At the DFT (PBEsol) level, randomly distributed Mo_Rh substitutional defects in Rh in Fm-3m, cubic (2.9 for every 100 atomic sites of the perfect crystal) shows a typical Mo–Mo nearest-neighbor distance of 4.16 Å, a typical separation of Mo from its nearest Rh neighbour of 2.63 Å and a typical Rh–Rh nearest-neighbor distance of 2.66 Å.